Calculated properties

* ilmenite-type lithium tantalate: DFT-PBEsol (remark: doubtful: it includes the strain energy of another functional's geometry) formation energy -2.7 eV per atom; vs lab value: LiTaO3 (hexagonal, R3c): formation enthalpy = -1419.2 kJ/mol (298 K)
* ordered Ba0.5Sr0.5NbO3 (P4/mmm): DFT-PBE formation energy -2.8 eV per atom
* Al2S2Te (I41md): DFT-PBEsol formation energy -0.9 eV per atom
* InCu3NiCo3 (P-6m2): DFT-PBE (remark: doubtful: it includes the strain energy of another functional's geometry) formation energy 0.2 eV per atom